DFT results

According to Boltzmann equation in PET-MAD, on a structure that the potential relaxed and DFT didn't, ZnGa2ZrN4 (P3m1) (temperature: 300) has a share of the lattice thermal conductivity that is tunnelling between modes at 300 K by the Boltzmann equation in a learned potential of 0.95 %, a share of the heat-carrying phonons' scattering that is by four-phonon collisions at 300 K by the Boltzmann equation in a learned potential of 6.4 %, a free path beyond which half of the heat is carried at 300 K by the Boltzmann equation in a learned potential of 43.8 nm, a lattice thermal conductivity along a at 300 K by the Boltzmann equation in a learned potential of 24.73 W/(m K), a lattice thermal conductivity along b at 300 K by the Boltzmann equation in a learned potential of 24.73 W/(m K) and a lattice thermal conductivity along c at 300 K by the Boltzmann equation in a learned potential of 12.65 W/(m K). According to Boltzmann equation in PET-OMat, on a structure that the potential relaxed and DFT didn't, Ba2NiMoO6 (Fm-3m) (temperature: 300, grain: 50) has a share of the lattice thermal conductivity that is tunnelling between modes at 300 K by the Boltzmann equation in a learned potential of 5.08 %, a share of the heat-carrying phonons' scattering that is by four-phonon collisions at 300 K by the Boltzmann equation in a learned potential of 8.3 %, a free path beyond which half of the heat is carried at 300 K by the Boltzmann equation in a learned potential of 22.4 nm, a lattice thermal conductivity along a at 300 K by the Boltzmann equation in a learned potential of 5.63 W/(m K), a lattice thermal conductivity along b at 300 K by the Boltzmann equation in a learned potential of 5.63 W/(m K) and a lattice thermal conductivity along c at 300 K by the Boltzmann equation in a learned potential of 5.63 W/(m K). According to Boltzmann equation in PET-MAD, on a structure that the potential relaxed and DFT didn't, ZnSb2O6 (P4_2/mnm) (temperature: 300) has a share of the lattice thermal conductivity that is tunnelling between modes at 300 K by the Boltzmann equation in a learned potential of 2.10 %, a share of the heat-carrying phonons' scattering that is by four-phonon collisions at 300 K by the Boltzmann equation in a learned potential of 6.9 %, a free path beyond which half of the heat is carried at 300 K by the Boltzmann equation in a learned potential of 52.7 nm, a lattice thermal conductivity along a at 300 K by the Boltzmann equation in a learned potential of 17.95 W/(m K), a lattice thermal conductivity along b at 300 K by the Boltzmann equation in a learned potential of 17.95 W/(m K) and a lattice thermal conductivity along c at 300 K by the Boltzmann equation in a learned potential of 17.60 W/(m K). At the Boltzmann equation in PET-MAD, on a structure that the potential relaxed and DFT didn't level, GaAlO3 (R-3) (temperature: 300) shows a share of the lattice thermal conductivity that is tunnelling between modes at 300 K by the Boltzmann equation in a learned potential of 3.13 %, a share of the heat-carrying phonons' scattering that is by four-phonon collisions at 300 K by the Boltzmann equation in a learned potential of 3.6 %, a free path beyond which half of the heat is carried at 300 K by the Boltzmann equation in a learned potential of 51.7 nm, a lattice thermal conductivity along a at 300 K by the Boltzmann equation in a learned potential of 14.37 W/(m K), a lattice thermal conductivity along b at 300 K by the Boltzmann equation in a learned potential of 14.37 W/(m K) and a lattice thermal conductivity along c at 300 K by the Boltzmann equation in a learned potential of 16.75 W/(m K). According to Boltzmann equation in PET-MAD, on a structure that the potential relaxed and DFT didn't, CsGaO2 (I-42d) (temperature: 300) has a share of the lattice thermal conductivity that is tunnelling between modes at 300 K by the Boltzmann equation in a learned potential of 29.00 %, a share of the heat-carrying phonons' scattering that is by four-phonon collisions at 300 K by the Boltzmann equation in a learned potential of 29.0 %, a free path beyond which half of the heat is carried at 300 K by the Boltzmann equation in a learned potential of 1.5 nm, a lattice thermal conductivity along a at 300 K by the Boltzmann equation in a learned potential of 1.60 W/(m K), a lattice thermal conductivity along b at 300 K by the Boltzmann equation in a learned potential of 1.60 W/(m K) and a lattice thermal conductivity along c at 300 K by the Boltzmann equation in a learned potential of 1.10 W/(m K). According to Boltzmann equation in PET-OMat, on a structure that the potential relaxed and DFT didn't, Cu4MgTa3O12 (R3) (temperature: 300) has a share of the lattice thermal conductivity that is tunnelling between modes at 300 K by the Boltzmann equation in a learned potential of 23.36 %, a share of the heat-carrying phonons' scattering that is by four-phonon collisions at 300 K by the Boltzmann equation in a learned potential of 6.4 %, a free path beyond which half of the heat is carried at 300 K by the Boltzmann equation in a learned potential of 14.4 nm, a lattice thermal conductivity along a at 300 K by the Boltzmann equation in a learned potential of 2.32 W/(m K), a lattice thermal conductivity along b at 300 K by the Boltzmann equation in a learned potential of 2.32 W/(m K) and a lattice thermal conductivity along c at 300 K by the Boltzmann equation in a learned potential of 3.06 W/(m K). At the Boltzmann equation in PET-MAD, on a structure that the potential relaxed and DFT didn't level, KSi2P3 (C2/c) (temperature: 300) shows a share of the lattice thermal conductivity that is tunnelling between modes at 300 K by the Boltzmann equation in a learned potential of 12.52 %, a share of the heat-carrying phonons' scattering that is by four-phonon collisions at 300 K by the Boltzmann equation in a learned potential of 8.1 %, a free path beyond which half of the heat is carried at 300 K by the Boltzmann equation in a learned potential of 25.0 nm, a lattice thermal conductivity along a at 300 K by the Boltzmann equation in a learned potential of 4.06 W/(m K), a lattice thermal conductivity along b at 300 K by the Boltzmann equation in a learned potential of 3.99 W/(m K) and a lattice thermal conductivity along c at 300 K by the Boltzmann equation in a learned potential of 0.95 W/(m K). At the Boltzmann equation in PET-MAD, on a structure that the potential relaxed and DFT didn't level, Cd2SiS4 (I-4) (temperature: 300) shows a share of the lattice thermal conductivity that is tunnelling between modes at 300 K by the Boltzmann equation in a learned potential of 1.51 %, a share of the heat-carrying phonons' scattering that is by four-phonon collisions at 300 K by the Boltzmann equation in a learned potential of 9.6 %, a free path beyond which half of the heat is carried at 300 K by the Boltzmann equation in a learned potential of 121.2 nm, a lattice thermal conductivity along a at 300 K by the Boltzmann equation in a learned potential of 4.80 W/(m K), a lattice thermal conductivity along b at 300 K by the Boltzmann equation in a learned potential of 4.80 W/(m K) and a lattice thermal conductivity along c at 300 K by the Boltzmann equation in a learned potential of 3.56 W/(m K). According to Boltzmann equation in PET-MAD, on a structure that the potential relaxed and DFT didn't, Ruddlesden-Popper SrLa2Al2O7 (I4/mmm) (temperature: 300) has a share of the lattice thermal conductivity that is tunnelling between modes at 300 K by the Boltzmann equation in a learned potential of 7.19 %, a share of the heat-carrying phonons' scattering that is by four-phonon collisions at 300 K by the Boltzmann equation in a learned potential of 6.7 %, a free path beyond which half of the heat is carried at 300 K by the Boltzmann equation in a learned potential of 15.8 nm, a lattice thermal conductivity along a at 300 K by the Boltzmann equation in a learned potential of 9.83 W/(m K), a lattice thermal conductivity along b at 300 K by the Boltzmann equation in a learned potential of 9.83 W/(m K) and a lattice thermal conductivity along c at 300 K by the Boltzmann equation in a learned potential of 6.81 W/(m K). According to Boltzmann equation in PET-MAD, on a structure that the potential relaxed and DFT didn't, TlAu3S2 (Ima2) (temperature: 300) has a share of the lattice thermal conductivity that is tunnelling between modes at 300 K by the Boltzmann equation in a learned potential of 31.00 %, a share of the heat-carrying phonons' scattering that is by four-phonon collisions at 300 K by the Boltzmann equation in a learned potential of 18.0 %, a free path beyond which half of the heat is carried at 300 K by the Boltzmann equation in a learned potential of 6.1 nm, a lattice thermal conductivity along a at 300 K by the Boltzmann equation in a learned potential of 0.63 W/(m K), a lattice thermal conductivity along b at 300 K by the Boltzmann equation in a learned potential of 0.32 W/(m K) and a lattice thermal conductivity along c at 300 K by the Boltzmann equation in a learned potential of 0.40 W/(m K). At the Boltzmann equation in PET-MAD, on a structure that the potential relaxed and DFT didn't level, Cu2S (P4_32_12) (temperature: 300) shows a share of the lattice thermal conductivity that is tunnelling between modes at 300 K by the Boltzmann equation in a learned potential of 20.17 %, a share of the heat-carrying phonons' scattering that is by four-phonon collisions at 300 K by the Boltzmann equation in a learned potential of 15.0 %, a free path beyond which half of the heat is carried at 300 K by the Boltzmann equation in a learned potential of 10.0 nm, a lattice thermal conductivity along a at 300 K by the Boltzmann equation in a learned potential of 1.21 W/(m K), a lattice thermal conductivity along b at 300 K by the Boltzmann equation in a learned potential of 1.21 W/(m K) and a lattice thermal conductivity along c at 300 K by the Boltzmann equation in a learned potential of 0.89 W/(m K). Experiment gives Cu2S (phase not stated) a thermal conductivity of 0.00418 W/(cm K), or 0.418 W/(m K) (293.2 K, electrical conductivity 370 S/cm). According to Boltzmann equation in PET-MAD, on a structure that the potential relaxed and DFT didn't, YWN3 (Pnma) (temperature: 300) has a share of the lattice thermal conductivity that is tunnelling between modes at 300 K by the Boltzmann equation in a learned potential of 5.59 %, a share of the heat-carrying phonons' scattering that is by four-phonon collisions at 300 K by the Boltzmann equation in a learned potential of 8.8 %, a free path beyond which half of the heat is carried at 300 K by the Boltzmann equation in a learned potential of 50.9 nm, a lattice thermal conductivity along a at 300 K by the Boltzmann equation in a learned potential of 5.05 W/(m K), a lattice thermal conductivity along b at 300 K by the Boltzmann equation in a learned potential of 6.63 W/(m K) and a lattice thermal conductivity along c at 300 K by the Boltzmann equation in a learned potential of 3.06 W/(m K). At the Boltzmann equation in PET-MAD, on a structure that the potential relaxed and DFT didn't level, ZnPd3O6 (Cmmm) (temperature: 300) shows a share of the lattice thermal conductivity that is tunnelling between modes at 300 K by the Boltzmann equation in a learned potential of 2.70 %, a share of the heat-carrying phonons' scattering that is by four-phonon collisions at 300 K by the Boltzmann equation in a learned potential of 12.5 %, a free path beyond which half of the heat is carried at 300 K by the Boltzmann equation in a learned potential of 32.5 nm, a lattice thermal conductivity along a at 300 K by the Boltzmann equation in a learned potential of 11.04 W/(m K), a lattice thermal conductivity along b at 300 K by the Boltzmann equation in a learned potential of 8.42 W/(m K) and a lattice thermal conductivity along c at 300 K by the Boltzmann equation in a learned potential of 15.72 W/(m K). At the Boltzmann equation in PET-MAD, on a structure that the potential relaxed and DFT didn't level, Rb6Cd3V4S16 (I-43d) (temperature: 300) shows a share of the lattice thermal conductivity that is tunnelling between modes at 300 K by the Boltzmann equation in a learned potential of 46.15 %, a share of the heat-carrying phonons' scattering that is by four-phonon collisions at 300 K by the Boltzmann equation in a learned potential of 23.0 %, a free path beyond which half of the heat is carried at 300 K by the Boltzmann equation in a learned potential of 19.0 nm, a lattice thermal conductivity along a at 300 K by the Boltzmann equation in a learned potential of 0.39 W/(m K), a lattice thermal conductivity along b at 300 K by the Boltzmann equation in a learned potential of 0.39 W/(m K) and a lattice thermal conductivity along c at 300 K by the Boltzmann equation in a learned potential of 0.39 W/(m K). According to Boltzmann equation in PET-MAD, on a structure that the potential relaxed and DFT didn't, Cu2Ta4O11 (C2/c) (temperature: 300) has a share of the lattice thermal conductivity that is tunnelling between modes at 300 K by the Boltzmann equation in a learned potential of 42.95 %, a share of the heat-carrying phonons' scattering that is by four-phonon collisions at 300 K by the Boltzmann equation in a learned potential of 9.6 %, a free path beyond which half of the heat is carried at 300 K by the Boltzmann equation in a learned potential of 2.2 nm, a lattice thermal conductivity along a at 300 K by the Boltzmann equation in a learned potential of 1.41 W/(m K), a lattice thermal conductivity along b at 300 K by the Boltzmann equation in a learned potential of 1.49 W/(m K) and a lattice thermal conductivity along c at 300 K by the Boltzmann equation in a learned potential of 1.95 W/(m K). At the Boltzmann equation in PET-MAD, on a structure that the potential relaxed and DFT didn't level, AuGaTe2 (Ibam) (temperature: 300) shows a share of the lattice thermal conductivity that is tunnelling between modes at 300 K by the Boltzmann equation in a learned potential of 4.30 %, a share of the heat-carrying phonons' scattering that is by four-phonon collisions at 300 K by the Boltzmann equation in a learned potential of 16.7 %, a free path beyond which half of the heat is carried at 300 K by the Boltzmann equation in a learned potential of 13.4 nm, a lattice thermal conductivity along a at 300 K by the Boltzmann equation in a learned potential of 2.17 W/(m K), a lattice thermal conductivity along b at 300 K by the Boltzmann equation in a learned potential of 0.34 W/(m K) and a lattice thermal conductivity along c at 300 K by the Boltzmann equation in a learned potential of 1.94 W/(m K). At the Boltzmann equation in PET-MAD, on a structure that the potential relaxed and DFT didn't level, Cu2ZnO2 (P4_12_12) (temperature: 300) shows a share of the lattice thermal conductivity that is tunnelling between modes at 300 K by the Boltzmann equation in a learned potential of 6.00 %, a share of the heat-carrying phonons' scattering that is by four-phonon collisions at 300 K by the Boltzmann equation in a learned potential of 13.0 %, a free path beyond which half of the heat is carried at 300 K by the Boltzmann equation in a learned potential of 19.5 nm, a lattice thermal conductivity along a at 300 K by the Boltzmann equation in a learned potential of 4.12 W/(m K), a lattice thermal conductivity along b at 300 K by the Boltzmann equation in a learned potential of 4.12 W/(m K) and a lattice thermal conductivity along c at 300 K by the Boltzmann equation in a learned potential of 4.89 W/(m K). According to Boltzmann equation in PET-OMat, on a structure that the potential relaxed and DFT didn't, Ni3B2O6 (Pnnm) (temperature: 300) has a share of the lattice thermal conductivity that is tunnelling between modes at 300 K by the Boltzmann equation in a learned potential of 3.64 %, a share of the heat-carrying phonons' scattering that is by four-phonon collisions at 300 K by the Boltzmann equation in a learned potential of 3.9 %, a free path beyond which half of the heat is carried at 300 K by the Boltzmann equation in a learned potential of 38.3 nm, a lattice thermal conductivity along a at 300 K by the Boltzmann equation in a learned potential of 9.16 W/(m K), a lattice thermal conductivity along b at 300 K by the Boltzmann equation in a learned potential of 9.98 W/(m K) and a lattice thermal conductivity along c at 300 K by the Boltzmann equation in a learned potential of 8.96 W/(m K). At the Boltzmann equation in PET-MAD, on a structure that the potential relaxed and DFT didn't level, YSi3O (P-3m1) (temperature: 300) shows a share of the lattice thermal conductivity that is tunnelling between modes at 300 K by the Boltzmann equation in a learned potential of 0.76 %, a share of the heat-carrying phonons' scattering that is by four-phonon collisions at 300 K by the Boltzmann equation in a learned potential of 4.3 %, a free path beyond which half of the heat is carried at 300 K by the Boltzmann equation in a learned potential of 43.8 nm, a lattice thermal conductivity along a at 300 K by the Boltzmann equation in a learned potential of 25.92 W/(m K), a lattice thermal conductivity along b at 300 K by the Boltzmann equation in a learned potential of 25.92 W/(m K) and a lattice thermal conductivity along c at 300 K by the Boltzmann equation in a learned potential of 8.42 W/(m K). According to Boltzmann equation in PET-MAD, on a structure that the potential relaxed and DFT didn't, Al2Ge3O9 (P2/m) (temperature: 300) has a share of the lattice thermal conductivity that is tunnelling between modes at 300 K by the Boltzmann equation in a learned potential of 2.68 %, a share of the heat-carrying phonons' scattering that is by four-phonon collisions at 300 K by the Boltzmann equation in a learned potential of 6.7 %, a free path beyond which half of the heat is carried at 300 K by the Boltzmann equation in a learned potential of 20.6 nm, a lattice thermal conductivity along a at 300 K by the Boltzmann equation in a learned potential of 7.47 W/(m K), a lattice thermal conductivity along b at 300 K by the Boltzmann equation in a learned potential of 29.43 W/(m K) and a lattice thermal conductivity along c at 300 K by the Boltzmann equation in a learned potential of 11.63 W/(m K). At the Boltzmann equation in PET-MAD, on a structure that the potential relaxed and DFT didn't level, CdGeN2 (I-42d) (temperature: 300, grain: 20) shows a share of the lattice thermal conductivity that is tunnelling between modes at 300 K by the Boltzmann equation in a learned potential of 0.71 %, a share of the heat-carrying phonons' scattering that is by four-phonon collisions at 300 K by the Boltzmann equation in a learned potential of 4.8 %, a free path beyond which half of the heat is carried at 300 K by the Boltzmann equation in a learned potential of 282.5 nm, a lattice thermal conductivity along a at 300 K by the Boltzmann equation in a learned potential of 26.66 W/(m K), a lattice thermal conductivity along b at 300 K by the Boltzmann equation in a learned potential of 26.66 W/(m K) and a lattice thermal conductivity along c at 300 K by the Boltzmann equation in a learned potential of 23.39 W/(m K). According to Boltzmann equation in PET-MAD, on a structure that the potential relaxed and DFT didn't, CaHfV2O8 (I-4) (temperature: 300) has a share of the lattice thermal conductivity that is tunnelling between modes at 300 K by the Boltzmann equation in a learned potential of 25.87 %, a share of the heat-carrying phonons' scattering that is by four-phonon collisions at 300 K by the Boltzmann equation in a learned potential of 1.6 %, a free path beyond which half of the heat is carried at 300 K by the Boltzmann equation in a learned potential of 32.5 nm, a lattice thermal conductivity along a at 300 K by the Boltzmann equation in a learned potential of 3.19 W/(m K), a lattice thermal conductivity along b at 300 K by the Boltzmann equation in a learned potential of 3.19 W/(m K) and a lattice thermal conductivity along c at 300 K by the Boltzmann equation in a learned potential of 2.74 W/(m K). According to Boltzmann equation in PET-MAD, on a structure that the potential relaxed and DFT didn't, ordered ZnSe0.5S0.5 (I-42d) (temperature: 300) has a share of the lattice thermal conductivity that is tunnelling between modes at 300 K by the Boltzmann equation in a learned potential of 1.00 %, a share of the heat-carrying phonons' scattering that is by four-phonon collisions at 300 K by the Boltzmann equation in a learned potential of 15.0 %, a free path beyond which half of the heat is carried at 300 K by the Boltzmann equation in a learned potential of 262.5 nm, a lattice thermal conductivity along a at 300 K by the Boltzmann equation in a learned potential of 19.41 W/(m K), a lattice thermal conductivity along b at 300 K by the Boltzmann equation in a learned potential of 19.41 W/(m K) and a lattice thermal conductivity along c at 300 K by the Boltzmann equation in a learned potential of 19.19 W/(m K). At the Boltzmann equation in PET-MAD, on a structure that the potential relaxed and DFT didn't level, LuMgGaO4 (R3m) (temperature: 300) shows a share of the lattice thermal conductivity that is tunnelling between modes at 300 K by the Boltzmann equation in a learned potential of 1.72 %, a share of the heat-carrying phonons' scattering that is by four-phonon collisions at 300 K by the Boltzmann equation in a learned potential of 4.4 %, a free path beyond which half of the heat is carried at 300 K by the Boltzmann equation in a learned potential of 95.0 nm, a lattice thermal conductivity along a at 300 K by the Boltzmann equation in a learned potential of 16.05 W/(m K), a lattice thermal conductivity along b at 300 K by the Boltzmann equation in a learned potential of 16.05 W/(m K) and a lattice thermal conductivity along c at 300 K by the Boltzmann equation in a learned potential of 14.02 W/(m K).